Calculated properties

Task: estimate the r2SCAN+rVV10 result for Pd<sub>2</sub>Si(11−21) with a CuAu(101) overlayer.
Answer: work of separation 2.71 J/m², work of adhesion (at most twice the metal's surface energy) 2.71 J/m², contact angle 22 degrees and spacing 1.91 Å

Q: What does r2SCAN+rVV10 give for rhombohedral PdCoO<sub>2</sub>(0001) on a rock-salt NaH(100) substrate (remark: this method failed a lab check: work of separation)?
A: The work of separation is 1.96 J/m².